Within ωB97X-D3(BJ), gaseous Re(NMe2)⁺ (sextet, cation of: (dimethylamido)rhenium) (remark: a ground state's spin is unsure) is found to have a Re–N interatomic distance of 1.877 Å.